DFT-r2SCAN run on tetragonal Pt4Pd3Ti (I4/mmm, No. 139) finished: shear modulus of elasticity = 75 GPa, modulus of elasticity in tension = 203 GPa
r²SCAN+rVV10 run on Cs4TeI2 (I4/mmm) finished: shear modulus of elasticity = 6 GPa, modulus of elasticity in tension = 16 GPa
r²SCAN+rVV10 run on cubic CdCaSi (F-43m, No. 216) finished: shear modulus of elasticity = 33 GPa, modulus of elasticity in tension = 82 GPa
DFT-r2SCAN run on orthorhombic Co3Mn2VGe2P (Amm2, No. 38) finished: shear modulus of elasticity = 78 GPa, modulus of elasticity in tension = 201 GPa
DFT-r2SCAN run on rhombohedral WNbZr7 (R3, No. 146) finished: shear modulus of elasticity = 38 GPa, modulus of elasticity in tension = 101 GPa
DFT-r2SCAN run on tetragonal LaOBr (P4/nmm, No. 129) finished: shear modulus of elasticity = 28 GPa, modulus of elasticity in tension = 68 GPa
DFT-r2SCAN run on tetragonal Ag2BaSiTe4 (I-42m, No. 121) finished: shear modulus of elasticity = 10 GPa, modulus of elasticity in tension = 27 GPa
r²SCAN+rVV10 run on trigonal Bi2Ca2Te5 (P-3m1, No. 164) finished: shear modulus of elasticity = 20 GPa, modulus of elasticity in tension = 51 GPa